## InAuO (Cmme)
PBEsol+U results
remark: doubtful
DOS near EF (about ±0.2 eV): 0.068 states/eV per atom